Calculated properties

Compound & Symmetry & Theory & Result \\
\hline
TaZrCrMo3 & R3m & AM05 & volume 16 Å^3/atom \\
orthorhombic NbMoGe$_{2}$Si$_{2}$ & Amm2, #38 & SevenNet-l3i5 (machine-learned potential) & bulk modulus B$_{0}$ 178 GPa \\
triclinic AlBrI$_{2}$ & P-1, #2 & HSE06+D3 & lowest zone-centre optic mode frequency (negative when imaginary) 15.84 cm⁻¹ \\
orthorhombic ordered LaSe$_{1.5}$S$_{0.5}$ & Imm2, #44 & r²SCAN & density 5.189 g/cm^3; mean nearest-neighbour distance 2.713 Å; cell length a 4.313 Å; cell length b 13.80 Å; lattice constant c 5.881 Å; average distance between each Se atom and its closest neighbour 2.713 Å \\